Calculated properties

When gaseous Ir(C5Me5)(CO)2 (name: dicarbonyl(pentamethylcyclopentadienyl)iridium) is calculated with r2SCAN-D4//ωB97X-D3(BJ) (remark: not checked against measurements; the ion is at best metastable), the VDE (anion) is 1.05 eV. When gaseous NiBr (name: nickel monobromide) is calculated with ωB97M-V//ωB97X-D3(BJ) (remark: not checked against measurements; the double hybrid and the other functionals disagree; a ground state's spin is unsure; not a one-electron transition, so may not be a spectrum's first strong band), the VDE (anion) is 1.57 eV. When gaseous n-Si4H10 (name: tetrasilane) is calculated with PBE0-D3(BJ)//ωB97X-D3(BJ) (remark: not checked against measurements), the VDE (anion) is 1.13 eV. When gaseous SiH2Cl2 (name: dichlorosilane (DCS)) is calculated with PBE0-D3(BJ)//ωB97X-D3(BJ) (remark: not checked against measurements), the VDE (anion) is 2.59 eV.